Calculated properties

With r²SCAN, we obtain for In$_{3}$AlNSb$_{3}$ (Amm2, no. 38) an E$_{form}$ of 0.0 eV/atom.